First-principles data

crystal & symmetry & case & method & remark & result \\
\hline
(2×1) Si(100) with Cl on every dimer atom, one each, after 1.7 nm⁻² of the Cl is displaced by F & - & 1.18 nm² cell & r2SCAN+rVV10 & this method missed its lab check on level shifts & valence-band maximum (VBM) of the upper half-slab on the absolute vacuum scale -6.30 eV; vacuum-referenced CBM projected on the upper half of the slab -5.02 eV \\
near-interface O vacancy with added NH, for a-HfO₂ on a-In₂O₃ & - & 0.6 Å into the amorphous In2O3 from interface 1 & HSE06 hybrid DFT & one site in one model; the passivant doesn't stay bonded at the defect & total spin magnetisation in charge state +4 0.00 μB \\
YIrGe & Pnma & r2SCAN structure, axes b < a < c & HSE06 + Boltzmann transport with a constant mean free path & the same calculation in r2SCAN missed its lab check; the mean Hall coefficient's sign depends on the scattering that is assumed & ordinary low-field Hall coefficient R_H for B ∥ a at 295 K (negative for electrons) 7.53 ×10⁻¹⁰ m³/C; normal Hall coefficient at 295 K (low field along b, negative for n-type conduction) 0.683 ×10⁻¹⁰ m³/C; low-field ordinary R_H (295 K, H ∥ c) -13.1 ×10⁻¹⁰ m³/C; 295 K ordinary Hall coeff. (low field, avg. over directions, − for electrons, + for holes) -1.63 ×10⁻¹⁰ m³/C \\
F on O's site in amorphous InGaZnO4 of low density (5.24 g/cm³) & - & charge +1, as a fluoride ion, with F bonded to Zn at 2.10 Å, Zn at 2.13 Å, In at 2.23 Å & r2SCAN meta-GGA & a learned potential made the glass & highest harmonic frequency from a partial Hessian of the defect atoms only 329 1/cm; AIM charge q(F) of that atom -0.80 e \\
TaBr₅* + H* -> TaBr₄* + HBr* step on the Si-terminated TaSi₂(101̄2) slab & - & - & harmonic transition-state theory on RPBE//rev-vdW-DF2 & the barrier may be far too high, as the path may not begin at the reactant's lowest pose & 200 °C forward rate constant per site at unit coverages, log10(k/s⁻¹) 0.2; 300 °C forward rate constant per site at unit coverages, log10(k/s⁻¹) 2.5; 400 °C forward rate constant per site at unit coverages, log10(k/s⁻¹) 4.2; lg(k_rev/s⁻¹) at 300 °C, site-normalised, unit coverages 4.2 \\
clean Si-Co-Si trilayer-terminated CoSi₂(111) & - & Cl atom (bonded to Si of the surface; one of 2 alike) of reacted WCl5 (split into Cl2W (on Co and Si), 2 × Cl (on Si) and Cl (on Co and Si)), coverage 0.91 per nm² & RPBE ΔSCF on r2SCAN+rVV10 geometries & not checked against measurements; other products may be lower & Cl 2p3/2 binding energy shift relative to Cl bonded to H in gas-phase HCl (work function of the adsorbate-free surface added) -4.09 eV \\
α-cristobalite SiO2(101) with 4.9 single silanols per nm² & - & F atom (bonded to P; one of 5 alike) of intact adsorbed PF5, coverage 0.61 per nm² & HSE06 ΔSCF on r2SCAN+rVV10 geometries & not checked against measurements; at best metastable, as a reacted form is lower & F 1s BE relative to that of F bound to P in PF₅ vapor (1.54 Å from the adjacent heavy atom) -2.21 eV \\
clean Ge(001)-2×1, strained by +1.5% in its plane & - & reaction Si2H6(g) → SiH3* + SiH3* (dissociative adsorption; the two halves go to facing atoms of two dimer rows) at whichever two nearby dimer atoms give the lowest path (bare Ge and bare Ge), 2.64 nm² cell & HSE06-D3(BJ)//r2SCAN+rVV10 & not checked against measurements; other bonds change too; the product isn't quite the equation's & reaction energy relative to the separated reactants -0.01 eV \\
PtF5 adsorbed on Si-terminated PtSi(011) (axes b < a < c) & - & - & detailed balance with unit sticking on rev-vdW-DF2 & this method missed its lab check on binding energies; some starts fell apart, so it may be short-lived & log₁₀ of the desorption rate coefficient in s⁻¹ at 200 °C -50.2; log₁₀ of the desorption rate coefficient in s⁻¹ at 300 °C -38.5; log₁₀ of the desorption rate coefficient in s⁻¹ at 400 °C -30.3 \\
gaseous CF4⁺ & - & doublet, in loosely held pieces, cation of: carbon tetrafluoride & ωB97X-D3(BJ) & - & minimum C-F distance 1.236 Å \\
precursor complex for gas-phase conversion of WF₆ and Si(OSiH₃)₃ into WF₅ and SiF(OSiH₃)₃ & - & doublet; second reactant: a molecular model of an E′ centre, which is a threefold Si with an unpaired electron; surface modeled: silica & PW6B95-D3(BJ)//ωB97X-D3(BJ) & not checked against measurements; strong spin-orbit coupling is left out & enthalpy at 298 K with respect to the infinitely separated reactants -22.2 kJ/mol \\
[Ru(C₁₀H₁₂N₂O₈)(H₂O)]⁻(aq) & - & octahedral, doublet, ligand bound by 2 amine N and 3 carboxyl O; ligand, in any protonation state: ethylenediaminetetraacetate & B3LYP-D4/C-PCM with 12 explicit outer waters & a structure keeps a stray imaginary mode & d_av(Ru–O_carboxyl) 2.024 Å; average distance from ruthenium to the coordinated amino nitrogen 2.112 Å; mean Ru–O(aqua) distance 2.117 Å; hydrogen-bond number N_HB (donor: solute, acceptor: outer waters) 1; count of accepted hydrogen bonds from outer-sphere water 8 \\